crystal  symmetry  case  lab value  functional  remark  surface energy γ [J m-2]
CdSe  Fm-3m  (110) surface, 4.0 Å film  -  PET-MAD-S 1.6 (machine-learned potential)  -  0.4
bcc Au  -  (001) slab, 5.0-Å-thick slab  Au (Fm-3m): mean surface energy = 1.39 J/m² (polycrystal)  PW91  doubtful: it includes the strain energy of another functional's geometry  1.0
ordered In0.2Ga0.8Sb  R3m  (11-20) slab, 8.8-Å-thick slab  -  RPBE  doubtful: it includes the strain energy of another functional's geometry  0.3
GaAl2Bi3  Imm2  (010) slab, 6.7-Å-thick slab  -  revPBE  doubtful: it includes the strain energy of another functional's geometry  0.4